Calculated properties

Q: What does HSE06 give for Ag2Al2TeSe3 [Fmm2]?
A: The elastic-constant Debye temperature T$_{D}$ is 216.2 K.